{"compound": "gas-phase dissociation SnCl3(NEt2) → SnCl3 + NEt2", "method": "r²SCAN-D4//ωB97X-D3(BJ)", "remark": "not checked against measurements", "0 K bond dissociation energy [eV]": 2.21}
{"compound": "gas-phase dissociation TaF4(NHMe) → TaF3(NHMe) + F", "method": "r²SCAN-D4//ωB97X-D3(BJ)", "remark": "not checked against measurements", "0 K bond dissociation energy [eV]": 6.35}
{"compound": "gas-phase dissociation Et2S2 → CH3CH2S + CH3CH2S", "system": "parent molecule: diethyl disulfide", "method": "B2GP-PLYP-D3(BJ)//ωB97X-D3(BJ)", "remark": "not checked against measurements", "0 K bond dissociation energy [eV]": 2.69}
{"compound": "dissociation of SnHI2 into SnI2 and H in the gas phase", "method": "CCSD(T)//ωB97X-D3(BJ)", "remark": "not checked against measurements", "0 K bond dissociation energy [eV]": 1.20}
{"compound": "gas-phase dissociation InH(NEtMe) → InH + NEtMe", "method": "ωB97M-V//ωB97X-D3(BJ)", "remark": "not checked against measurements", "0 K bond dissociation energy [eV]": 1.04}
{"compound": "dissociation of WClBr2 into WClBr and Br in the gas phase", "method": "PBE0-D3(BJ)//ωB97X-D3(BJ)", "remark": "not checked against measurements; a ground state's spin is unsure", "0 K bond dissociation energy [eV]": 3.82}
{"compound": "dissociation of MoH2Cl4 into MoH2Cl3 and Cl in the gas phase", "method": "B2GP-PLYP-D3(BJ)//ωB97X-D3(BJ)", "remark": "not checked against measurements; the neutral has a lower form", "0 K bond dissociation energy [eV]": 2.07}
{"compound": "unimolecular gas-phase decomposition of Se(NCO)2 to Se(NCO) + NCO", "method": "CCSD(T)//ωB97X-D3(BJ)", "remark": "not checked against measurements", "0 K bond dissociation energy [eV]": 2.51}
{"compound": "gas-phase dissociation GaMe2(NHMe) → GaMe2 + NHMe", "method": "B2GP-PLYP-D3(BJ)//ωB97X-D3(BJ)", "remark": "not checked against measurements", "0 K bond dissociation energy [eV]": 3.70}
{"compound": "gas-phase dissociation C5Me5 → C10H14 (SMILES C=C1C(C)=C(C)C(C)=C1C) + H", "system": "parent molecule: pentamethylcyclopentadienyl radical", "method": "PBE0-D3(BJ)//ωB97X-D3(BJ)", "remark": "not checked against measurements", "0 K bond dissociation energy [eV]": 2.27}
{"compound": "the gas-phase dissociation AlH2(NHMe) → AlH2 + NHMe", "method": "PBE0-D3(BJ)//ωB97X-D3(BJ)", "remark": "not checked against measurements", "0 K bond dissociation energy [eV]": 4.11}
{"compound": "gas-phase dissociation allyl → C2H3 + CH2", "system": "parent molecule: allyl radical", "method": "B2GP-PLYP-D3(BJ)//ωB97X-D3(BJ)", "remark": "not checked against measurements", "0 K bond dissociation energy [eV]": 5.26}
{"compound": "gas-phase dissociation Hf(tBu)Cl3 → Hf(tBu)Cl2 + Cl", "method": "B2GP-PLYP-D3(BJ)//ωB97X-D3(BJ)", "remark": "not checked against measurements", "0 K bond dissociation energy [eV]": 5.48}
{"compound": "the gas-phase dissociation CHF=CF → CHFC + F", "system": "parent molecule: 1,2-difluorovinyl radical", "method": "r²SCAN-D4//ωB97X-D3(BJ)", "remark": "not checked against measurements", "0 K bond dissociation energy [eV]": 4.79}
{"compound": "gas-phase dissociation La(vinyl)Cl2 → La(vinyl)Cl + Cl", "method": "B2GP-PLYP-D3(BJ)//ωB97X-D3(BJ)", "remark": "not checked against measurements", "0 K bond dissociation energy [eV]": 5.35}
{"compound": "dissociation of NHCl into NCl and H in the gas phase", "method": "PBE0-D3(BJ)//ωB97X-D3(BJ)", "remark": "not checked against measurements", "0 K bond dissociation energy [eV]": 3.22}
{"compound": "dissociation of CuCl(NH2) into Cu(NH2) and Cl in the gas phase", "method": "r²SCAN-D4//ωB97X-D3(BJ)", "remark": "not checked against measurements; the double hybrid and the other functionals disagree", "0 K bond dissociation energy [eV]": 4.00}
{"compound": "gas-phase dissociation SnMeF → SnMe + F", "method": "B2GP-PLYP-D3(BJ)//ωB97X-D3(BJ)", "remark": "not checked against measurements", "0 K bond dissociation energy [eV]": 5.06}
{"compound": "gas-phase dissociation AlMe(NHtBu) → Al(NHtBu) + CH3", "method": "r²SCAN-D4//ωB97X-D3(BJ)", "remark": "not checked against measurements", "0 K bond dissociation energy [eV]": 1.79}
{"compound": "unimolecular gas-phase decomposition of ZrF(NH2) to ZrF + NH2", "method": "ωB97M-V//ωB97X-D3(BJ)", "remark": "not checked against measurements; a ground state's spin is unsure", "0 K bond dissociation energy [eV]": 4.19}
{"compound": "gas-phase dissociation HfCp2(NH2) → HfCp2 + NH2", "method": "r²SCAN-D4//ωB97X-D3(BJ)", "remark": "not checked against measurements; a ground state's spin is unsure", "0 K bond dissociation energy [eV]": 4.42}
{"compound": "gas-phase dissociation Hhfac → CF3C(OH)CHCO + CF3", "system": "parent molecule: hexafluoroacetylacetone (enol)", "method": "r²SCAN-D4//ωB97X-D3(BJ)", "remark": "not checked against measurements", "0 K bond dissociation energy [eV]": 3.52}
{"compound": "dissociation of ZrOF into ZrO and F in the gas phase", "method": "ωB97M-V//ωB97X-D3(BJ)", "remark": "not checked against measurements; a ground state's spin is unsure; spin-contaminated", "0 K bond dissociation energy [eV]": 6.28}
{"compound": "the gas-phase dissociation Zn(dmae)2 → Zn(dmae) + dmae", "system": "dmae: 2-dimethylaminoethoxo", "method": "PBE0-D3(BJ)//ωB97X-D3(BJ)", "remark": "not checked against measurements", "0 K bond dissociation energy [eV]": 3.97}